Computed values

| formula | case | theory | remark | weakening of adsorption relative to the clean surface (positive if weaker) [eV] |
|---|---|---|---|---|
| Ir(MeCp)(cod) adsorbed on Ir(211) precovered with 5.5 H per nm² | 1.82 nm² cell, cod: 1,5-cyclooctadiene | RPBE//rev-vdW-DF2 | the same calculation in rev-vdW-DF2 missed its lab check on clean surfaces; an adsorbate's ring lies on the surface, and has nearly left its metal; it binds differently on the clean surface | 1.28 |
| AlH3(N(CH3)3) adsorbed on Ru(0001) precovered with 3.1 Me-amd per nm² | 1.59 nm² cell, Me-amd: N,N'-dimethylacetamidinate | r2SCAN+rVV10//rev-vdW-DF2 | the same calculation in rev-vdW-DF2 missed its lab check on clean surfaces; it may split as it lands; the clean surface's cell may differ in width | 1.88 |